InSr5 (C2/m, monoclinic)
functional: r2SCAN
bulk modulus K: 15 GPa

Cu2In2Sr (C2/m, monoclinic)
functional: r2SCAN
bulk modulus K: 52 GPa

Au3LaPt2 (Imm2, orthorhombic)
functional: r2SCAN
bulk modulus K: 148 GPa

Ba3O7Sb2 (I4/mmm, tetragonal)
functional: r2SCAN
bulk modulus K: 113 GPa